1. BaLaPd2Ga2 (space group P-3m1): SCAN+rVV10 mean atomic volume 24.5 Å^3/atom
2. Tl<sub>2</sub>ZrBr<sub>5</sub>I (space group I4mm): DFT-PBEsol mean atomic volume 33.9 Å^3/atom
3. V<sub>5</sub>Ru (space group Cmmm), under biaxial strain of +0.75% in the (100) plane: DFT-HSE06 mean atomic volume 13.0 Å^3/atom
4. Ti2TaSi3 (space group Pmmm): r2SCAN-L mean atomic volume 14.7 Å^3/atom
5. ReAlPb (space group P4/nmm): DFT-r2SCAN mean atomic volume 19.4 Å^3/atom
6. ZrNb<sub>3</sub>C<sub>2</sub>N<sub>2</sub> (space group Pmmm): DFT-r2SCAN mean atomic volume 11.3 Å^3/atom
7. LaZrPd<sub>2</sub>Sb<sub>2</sub> (space group P-3m1): r2SCAN+SOC mean atomic volume 22.7 Å^3/atom
8. In2Ga2AsSb3 (space group Pmm2): r2SCAN+D3(BJ)-ATM mean atomic volume 29.9 Å^3/atom
9. BaRhGe<sub>3</sub> (space group Fmm2): DFT-PBEsol mean atomic volume 20.6 Å^3/atom
10. Pd<sub>2</sub>AuZn<sub>3</sub> (space group P4/mmm), at a pressure of 2.5 GPa: DFT-HSE06 mean atomic volume 14.5 Å^3/atom
11. SrGaN (space group P4/nmm), uniaxially strained by -2% along [100]: DFT-r2SCAN mean atomic volume 18.5 Å^3/atom
12. anti-CdI2-type Ti2O (space group P-3m1), -2% uniaxial strain along [1-100]: DFT-r2SCAN mean atomic volume 12.0 Å^3/atom
13. Hf2ZrSnSe4S4 (space group C2/m): r2SCAN+rVV10 mean atomic volume 24.3 Å^3/atom
14. Ga<sub>3</sub>NP<sub>2</sub> (space group Imm2), under biaxial strain of -0.8% in the (001) plane: DFT-r2SCAN mean atomic volume 16.8 Å^3/atom
15. CsRb<sub>2</sub>InCl<sub>6</sub> (space group R3): DFT-PBEsol mean atomic volume 35.5 Å^3/atom
16. cesium orthovanadate (space group I-42m): DFT-PBEsol mean atomic volume 25.0 Å^3/atom